* Mg2BiSbO6 [R-3]: DFT (LDA) conduction-band effective mass 0.36 m_e
* BeZnTeS [Cm]: HLE17 conduction-band effective mass 0.36 m_e
* CsLaTe2 [P63/mmc]: DFT-PBEsol conduction-band effective mass 0.53 m_e
* YNaSSe [Cmmm]: DFT-r2SCAN conduction-band effective mass 0.47 m_e
* Sr2LaTaSe6 [R-3]: DFT-r2SCAN (remark: doubtful) conduction-band effective mass 0.47 m_e
* ZrRuTe [F-43m]: DFT (LDA) conduction-band effective mass 0.43 m_e
* ScAlO3 [P21/m]: vdW-DF-C09 conduction-band effective mass 2.87 m_e
* K6Au2IBr3 [C2]: DFT (LDA) (remark: doubtful) conduction-band effective mass 0.74 m_e
* Ca3Se2Te [P-3m1]: DFT-HSE06 conduction-band effective mass 0.36 m_e
* TlSeO3F [P21/m]: DFT-r2SCAN conduction-band effective mass 0.60 m_e
* AgBTe2 [I-42d]: DFT-r2SCAN conduction-band effective mass 0.40 m_e
* In2S2Te [I41md]: DFT-HSE06 conduction-band effective mass 0.25 m_e
* Al4P3As [P3m1]: PBEsol+D3(BJ) conduction-band effective mass 0.33 m_e
* Pd2P4S11O [P2]: DFT-PBEsol conduction-band effective mass 1.12 m_e
* Cd2Sc3InO8 [R-3m]: DFT-r2SCAN conduction-band effective mass 0.34 m_e
* Ac4Se3STe2 [Cm]: DFT-PBEsol (remark: doubtful) conduction-band effective mass 0.41 m_e
* CaCd2ZnTe4 [R3m]: r2SCAN+SOC conduction-band effective mass 0.13 m_e
* Li4ZnAs2 [R-3m]: DFT-PBEsol conduction-band effective mass 0.46 m_e
* ScAgO2 [P63/mmc], biaxial ε_∥ = +1%, (0001) plane: DFT-PBEsol conduction-band effective mass 0.59 m_e
* InSiP [R3m]: DFT-r2SCAN (remark: doubtful) conduction-band effective mass 0.19 m_e
* Ba2AgCuTe2F2 [P-4m2]: DFT-r2SCAN conduction-band effective mass 0.34 m_e
* LiSr2NTe [P4/mmm]: DFT-r2SCAN conduction-band effective mass 0.23 m_e
* Cs2HgPo2 [C2/m]: DFT-PBEsol conduction-band effective mass 0.26 m_e
* PbMg2CdTeSSe2 [P1]: EV93 conduction-band effective mass 0.37 m_e
* Mg2ZrS2O2 [Cm]: r2SCAN+D3(BJ)-ATM conduction-band effective mass 1.52 m_e
* defect zinc-blende Si3P4: DFT (LDA) conduction-band effective mass 0.37 m_e
* CaHfN2 [P4/nmm]: mBEEF (remark: doubtful) conduction-band effective mass 0.36 m_e
* Cd3SbBr2Cl [Pm]: DFT-r2SCAN conduction-band effective mass 0.19 m_e
* Mg2CdZnS4 [P-4m2]: r2SCAN+D4 conduction-band effective mass 0.24 m_e
* Sr4Po3S [Pm-3m]: optB88-vdW conduction-band effective mass 0.34 m_e
* AuAlS2 [Pccm]: rev-vdW-DF2 conduction-band effective mass 0.35 m_e
* InGaAl2P2Sb2 [Pm]: LAK conduction-band effective mass 0.17 m_e